DFT results

At the DFT (PBEsol) level, Mg substituting for Al in LiAlO2 in P3m1 (1 in 9) shows a theoretical width of the largest electronic gap close to EF of 2.696 eV and a theoretical E_LUMO − E_HOMO of 0.000 eV.

According to DFT (PBEsol), a P substitutional on O (P_O) in tetragonal CuO in P4_2/mmc, no. 131 (site fraction 1/16) has a unit-cell edge length a of 2.935 Å, a unit-cell edge length c of 5.136 Å, an average of the 4 shortest interatomic distances from the doping site of 2.160 Å and a change in cell volume per atom of 3.314 %.

At the DFT (PBEsol) level, rhombohedral InAl4P2As3 in R3m, no. 160 shows a K0 of 73 GPa.

At the DFT (PBEsol) level, monoclinic PtNiGe2 in P2_1/m, no. 11 shows an atomic volume of 14.7 Å^3/atom.